First-principles data

niobium monophosphide (NbP) in #109, substrate-free layer, 0.67 nm thick, parallel to the (100) plane, 4 layers of atoms, upper face decorated with ordered nitrogen adatoms (2.6 nm⁻²), J ∥ [010], T = 300 K by RPBE on rescaled r2SCAN geometries (remark: not checked against measurements; functionals differ widely on its moments) → ballistic electrical conductance per unit width with a rigid -0.2 eV shift of the Fermi level 3.35 G₀/nm, ballistic electrical conductance per unit width with a rigid -0.1 eV shift of the Fermi level 3.42 G₀/nm, ballistic electrical conductance per unit width with a rigid +0.1 eV shift of the Fermi level 2.74 G₀/nm, ballistic electrical conductance per unit width with a rigid +0.2 eV shift of the Fermi level 2.88 G₀/nm
Al3Pd2 in #164, substrate-free layer, 1.17 nm thick, parallel to the (10-10) plane, 10 atomic planes, both outermost planes Al, [0001] transport at 300 K by PBEsol + non-self-consistent spin-orbit coupling on rescaled r2SCAN geometries (remark: not checked against measurements) → ballistic electrical conductance per unit width with a rigid -0.2 eV shift of the Fermi level 4.73 G₀/nm, ballistic electrical conductance per unit width with a rigid -0.1 eV shift of the Fermi level 4.70 G₀/nm, ballistic electrical conductance per unit width with a rigid +0.1 eV shift of the Fermi level 5.36 G₀/nm, ballistic electrical conductance per unit width with a rigid +0.2 eV shift of the Fermi level 5.81 G₀/nm